Computed values

formula & space group & case & method & remark & theoretical band gap [eV] & expt. \\
\hline
HfZrMo4O16 & C2 & - & r2SCANh & - & 4.11 & - \\
CdSc2Zr & P4/mmm & +2.25% biaxial strain in the (001) plane & HSE06 hybrid DFT & - & 0.00 & - \\
Mg$_2$MoO$_5$ & Cmcm & external pressure of 15 GPa & HSE06 hybrid DFT & - & 3.00 & - \\
zinc gallium sulfide & Fd$\bar{3}$m & - & TASK & - & 2.37 & - \\
Ti4PAsSb2 & P2/m & - & r2SCAN meta-GGA & - & 0.00 & - \\
BAl$_2$N$_2$As & P3m1 & - & HSE06 hybrid DFT & - & 1.39 & - \\
W$_2$Mo$_5$Co & Pmmm & - & r2SCAN meta-GGA & - & 0.00 & - \\
InAl$_5$P$_2$As$_4$ & P3m1 & -0.5% (0001) biaxial strain & DD-PBE0 & - & 1.20 & - \\
silicon(IV) sulfide & I4/mcm & - & M05 & - & 4.65 & - \\
C$_9$Cl$_5$N & P$\bar{1}$ & - & RS-DDH & doubtful: the k-mesh, or the interpolation on it, may be too coarse & 4.63 & - \\
ZnH$_{12}$TeO$_9$ & R3 & - & DFT (PBEsol) & - & 4.13 & - \\
Cr$_2$ZrS$_4$ & C2/m & ferromagnetic (001) sheets with alternating magnetization & HSE06 hybrid DFT & - & 0.00 & - \\
C$_{12}$H$_8$Br$_2$CuN$_4$ & P$\bar{1}$ & - & HSE06+D3(BJ) & - & 2.97 & - \\
TiCoCuAl & F$\bar{4}$3m & - & DFT (PBEsol) & - & 0.00 & - \\
CoIrSi & P6$_3$/mmc & - & r2SCAN meta-GGA & - & 0.00 & - \\
Cs2NaLaF6 & I4/m & - & DD-PBE0 & - & 11.52 & - \\
LiLaS$_2$ & R$\bar{3}$m & - & DFT (PBEsol) & - & 2.01 & - \\
trirutile WV$_2$O$_6$ & - & [100] axis strained uniaxially by -1.5% & HSE06 hybrid DFT & doubtful & 1.39 & - \\
Sc5Sb & Cmmm & on the lattice of Ti5Sb & optB88-vdW & - & 0.00 & - \\
iron monosilicide & Pm$\bar{3}$m & [001] axis strained uniaxially by -1.5% & N12 & - & 0.00 & unstrained FeSi (ε, B20, P213): band gap = 0.06 eV \\
barium metatitanate & I4/m & - & TPSS & - & 2.89 & BaTiO3 (P4mm): band gap = 3.3 eV \\
TiV$_3$C$_3$ & R3m & -1.5% (0001) biaxial strain & r2SCAN+rVV10 & - & 0.00 & - \\
WSiC$_2$ & R3m & [1$\bar{1}$00] axis strained uniaxially by +1.6% & r2SCAN+rVV10 & - & 0.00 & - \\
BeZnSiGeAs$_4$ & C2 & C2-ordered & evGW0@r2SCAN & - & 1.41 & - \\